Q: What does DFT-PBE give for neutral antisite W on the Hf sublattice (WHf) in cubic ordered Hf0.5Ti0.5W2 (F-43m) (24-atom simulation cell, with respect to the elemental phases)?
A: The defect formation energy is 1.61 eV.